DFT results

We ran SG4 on YGaSnSi in P4/mmm (+2% biaxial strain in the (110) plane) and found that its density of states within about 0.2 eV of the Fermi energy is 0.412 states/eV per atom, its E_strained − E_unstrained is 6.840 meV/atom and its mean in-plane stress (negative in compression) is 2.834 GPa. When Mo2B in #162 is calculated with DFT (PBEsol), the density of states within about 0.2 eV of the Fermi energy is 0.528 states/eV per atom. We ran HSE06 hybrid DFT on Ir2SrSi2 in #139 (-1.5% uniaxial deformation along [100]) and found that its density of states within about 0.2 eV of the Fermi energy is 0.202 states/eV per atom. We ran BEEF-vdW on CuMnSc2Si4 in #38 ((001) biaxial strain, ε = +1.2%) and found that its density of states within about 0.2 eV of the Fermi energy is 0.512 states/eV per atom, its E_strained − E_unstrained is 3.730 meV/atom and its mean in-plane stress (negative in compression) is 3.536 GPa.